Within the learned potential PET-OMATPES, at its own relaxed structure and not DFT's, Co₂FeTaO₆ (R3) is found to have an equilibrium volume predicted by a machine-learned interatomic potential of 10.57 Å3/atom, a formation energy ΔEf with structures relaxed and evaluated by a machine-learned interatomic potential of -1.908 eV atom⁻¹ and a machine-learned force field energy above the hull of competing phases at MLFF-optimised geometries of 60 meV atom⁻¹.